Calculated properties

| formula | symmetry | method | result |
|---|---|---|---|
| HfAuN | R-3m, no. 166 | r2SCAN | atomic volume 16 Å^3/atom |
| NiNbTaP | P2_1/m, no. 11 | r2SCAN | C11 408 GPa; C12 163 GPa; C13 155 GPa; C22 398 GPa; C23 173 GPa; C33 350 GPa |
| Nb2TaGa2S6 | R32, no. 155 | r2SCAN+rVV10 | heat of formation -1.0 eV per atom |
| AuPd5Sb | P4/mmm, no. 123 | r2SCAN | NN Pd–Sb separation 2.63 Å; NN Pd–Au separation 2.83 Å; NN Pd–Pd separation 2.83 Å |
| Fe4ScYB4 | P4/mmm, no. 123 | r2SCAN | intraband plasma frequency 2.78 eV; RMS Fermi velocity 3.21 ×10⁵ m/s; ρλ 21.4 ×10⁻¹⁶ Ω m²; ω_p,min 1.41 eV; maximum plasma frequency 3.26 eV; resistivity–mean free path product along the best axis 15.7 ×10⁻¹⁶ Ω m² |
| WCrB2 | Amm2 | r2SCAN | C44 212 GPa; C55 215 GPa; C66 258 GPa |
| Sn2Pd3Ca2 | C2/m, no. 12 | r2SCAN | N(E_F) with SOC 0.37 per eV per atom |
| Co2HfY2 | Immm, no. 71 | r2SCAN | resistivity × MFP, worst axis 39.2 ×10⁻¹⁶ Ω m² |
| Ca2Sr3Si2N6 | C2/c, no. 15 | r2SCAN | average electron effective mass 0.48 m₀ |
| LaCoIn2Te | P4/mmm | r2SCAN+rVV10 | imaginary part of the dielectric constant due to interband transitions at 0.5 eV 8.4; imaginary part of the dielectric constant due to interband transitions at 0.75 eV 6.3; imaginary part of the dielectric constant due to interband transitions at 1 eV 6.3; imaginary part of the dielectric constant due to interband transitions at 1.25 eV 8.0; imaginary part of the dielectric constant due to interband transitions at 1.5 eV 13; imaginary part of the dielectric constant due to interband transitions at 2 eV 13 |
| Ba4SeS3 | Cmmm, no. 65 | r2SCAN+SOC | hole-band spin splitting 0.00 meV; linear spin-splitting coefficient for holes 0.00 eV Å; conduction band spin-splitting energy 0.00 meV; spin-splitting coefficient α_CB 0.00 eV Å |
| Fr2GeB4O9 | C2 | r2SCAN | energy above the ground-state hull 0.0 meV per atom; density ρ 4.92 g/cc; ΔH_f (incl. SOC) -2.417 eV per atom |